We ran DFT-r2SCAN on ZrMoO4 (space group P21/c) and found that its density ρ is 5.82 g/cm³ and its cohesive energy is 6.58 eV per atom. When a (21-30)-oriented surface of hexagonal magnesium polonide (MgPo) (space group P6<sub>3</sub>mc, no. 186) is calculated with DFT-r2SCAN, the surface energy γ is 0.28 J m⁻². We ran DFT-r2SCAN on cubic MgCu<sub>2</sub>O<sub>4</sub> (space group Fd-3m, no. 227) and found that its net magnetization is 0.57 μ_B/atom. We ran DFT-r2SCAN on monoclinic Mo<sub>8</sub>Ni<sub>3</sub>N<sub>12</sub> (space group C2/m, no. 12) and found that its modulus of rigidity (G) is 156 GPa and its elastic modulus (E) is 395 GPa. When tetragonal Be<sub>2</sub>Co<sub>2</sub>Sm (213) (space group I4/mmm, no. 139) is calculated with DFT-r2SCAN, the surface energy γ is 1.59 J m⁻². When Ti2MnFeRuCu (space group P4/nmm) is calculated with DFT-r2SCAN, the cell volume per atom is 13.8 A^3/atom. When CuCF6 (space group P21) is calculated with r2SCAN+rVV10, the density ρ is 3.15 g/cm³, the formation energy with respect to competing phases is 29 meV/atom and the cohesive energy is 4.08 eV per atom. When W3SiN5 (space group P-31m) is calculated with DFT-r2SCAN, the net magnetization is 0.00 μ_B/atom. We ran DFT-r2SCAN on BaAuInO4 (space group P21/m) and found that its cell volume per atom is 16.4 A^3/atom. We ran r2SCAN+rVV10 on tetragonal ErOSeH (space group P4/nmm, no. 129) and found that its cell volume per atom is 15.8 A^3/atom. When rhombohedral Be<sub>6</sub>MgC<sub>2</sub>N<sub>2</sub> (space group R-3m, no. 166) is calculated with AFQMC on cohesion (with the RPA's size correction), the AFQMC cohesive energy is 4.94 eV per atom and the correlation fraction of the cohesive energy (E<sub>coh</sub>^corr/E<sub>coh</sub>) is 28 %. When cubic MnN<sub>2</sub> (space group Pa-3, no. 205) is calculated with DFT-r2SCAN, the modulus of rigidity (G) is 160 GPa and the elastic modulus (E) is 377 GPa. When WP2Se7 (space group P-1) is calculated with r2SCAN+rVV10, the formation enthalpy is -0.17 eV per atom. We ran DFT-HSE06 on orthorhombic MnAlAs<sub>2</sub>O<sub>8</sub> (space group P2<sub>1</sub>2<sub>1</sub>2, no. 18) and found that its cell volume per atom is 15.9 A^3/atom. We ran r2SCAN+rVV10 on cubic rubidium chloride (RbCl) (space group Pm-3m, no. 221) and found that its net magnetization is 0.00 μ_B/atom. We ran PBEsol+DMFT at 600 K with a fixed double counting, paramagnetic on tetragonal Pd<sub>3</sub>Ni<sub>2</sub> (space group P4/nmm, no. 129) (double counting: fixed, bands: pbesol, kelvin: 600) and found that its PM-state E<sub>gap</sub> (DMFT) is 0.0 eV, its DMFT mass renormalization is 1.98, its electronic specific heat coefficient γ per formula unit from dynamical mean-field theory is 60.5 mJ/(mol K²), its largest long-lived local moment along one axis in paramagnetic DMFT is 0.60 μB and its largest DMFT instantaneous local moment m<sub>inst</sub> along the spin quantisation axis is 1.08 μB. We ran DFT-r2SCAN on orthorhombic BeCoW (space group Cmcm, no. 63) and found that its calculated bandgap energy is 0.00 eV. We ran DFT-r2SCAN on tetragonal Fe<sub>4</sub>Hf<sub>4</sub>Ge<sub>3</sub>Si<sub>4</sub> (space group I4/mmm, no. 139) and found that its density ρ is 9.66 g/cm³, its formation energy with respect to competing phases is -7 meV/atom, its cohesive energy is 5.51 eV per atom and its total DOS at the Fermi energy is 0.43 per eV per atom. When orthorhombic FeMnF<sub>5</sub> (space group Immm, no. 71) is calculated with r2SCAN+U, the maximum local moment m<sub>max</sub> is 4.12 μB, the μ_0M_s is 0.00 T and the energy advantage of parallel spin alignment over the best alternative arrangement is -91 meV per magnetic atom. When the (110) surface of ZrO2 (space group I4/m) is calculated with DFT-r2SCAN, the surface energy γ is 0.65 J m⁻². When ZrO2 (amorphous) is measured, the mean surface energy is 0.7 J/m² (surface enthalpy, derived from experimental data). When monoclinic NiN<sub>2</sub>O<sub>2</sub>F<sub>4</sub> (space group P2<sub>1</sub>/c, no. 14) is calculated with r2SCAN+rVV10, the formation enthalpy is -1.10 eV per atom. When orthorhombic VNbO<sub>5</sub> (space group Pmn2<sub>1</sub>, no. 31) is calculated with DFT-r2SCAN, the density ρ is 4.05 g/cm³, the formation energy with respect to competing phases is 69 meV/atom and the cohesive energy is 6.27 eV per atom. When monoclinic IrCu<sub>2</sub>O<sub>5</sub> (space group C2/c, no. 15) is calculated with DFT-r2SCAN, the density ρ is 8.09 g/cm³, the formation energy with respect to competing phases is 33 meV/atom, the cohesive energy is 4.37 eV per atom and the total DOS at the Fermi energy is 0.18 per eV per atom. We ran r2SCAN+rVV10 on rhombohedral AgMg<sub>4</sub>Sb<sub>3</sub> (space group R3m, no. 160) and found that its density ρ is 4.76 g/cm³, its cohesive energy is 2.72 eV per atom and its total DOS at the Fermi energy is 0.037 per eV per atom.